Simulation summary

Q: What does r2SCAN meta-GGA give for rhombohedral ordered Mg1.5Cd0.5Pt3Si (R3m)?
A: The energy of mixing from Mg2Pt3Si and Cd2Pt3Si in the R-3m structure is -3.615 meV/atom.